First-principles data

compound, space group, functional, enthalpy of formation [eV atom⁻¹]
Ti4GeSb2, I4/mcm, r2SCAN, -0.6
Ti2VGa3, Immm, r2SCAN, -0.4
NaPbF5, C2/c, r2SCAN, -2.4
Y2Sn, P-62m, r2SCAN, -0.7